Calculated properties

With r2SCAN meta-GGA, we obtain for Mg4Zr12C3N13 (R-3m, no. 166) a volume of 11.9 Å³ per atom. Calculations on Ca2CrVO6 (P21/c, no. 14) with r2SCANh yield a volume of 10.5 Å³ per atom. Calculations on Mg2TiNi2 (P-3m1, no. 164) with r2SCAN meta-GGA yield a volume of 16.1 Å³ per atom. Calculations on BeGa2O4 (Pnma, no. 62) with HSEsol yield a volume of 10.8 Å³ per atom.